DFT results

According to PBEsol on HSE06 geometries, a defect pair of a phosphorus dopant on a silicon site and a hydrogen interstitial (P$_{Si}$–H$_{i}$) in beta-Si$_{3}$N$_{4}$ (#176) (charge -1, spin 1/2, about C1 symmetry, nucleus: Si with 4 N at 1.72 to 1.74 Å, 2.59 Å from the atom with the most spin) (remark: this charge is never the stable one; the isotropic part lacks core polarization) has a Si-29 contact hyperfine constant of -18.2 MHz and a ²⁹Si dipolar hyperfine coupling T (A∥ = a$_{iso}$ + 2T) of -1.91 MHz. According to r2SCAN + Boltzmann transport with a constant mean free path, OsZr (#221) (r2SCAN-relaxed structure) (remark: this method missed its lab check) has a n$_{H}$(295 K) from the magnitude of the mean Hall coefficient of 1.84 ×10²² cm⁻³ and a Hall mobility at 295 K divided by the mean free path in nm of 1.72 cm²/Vs.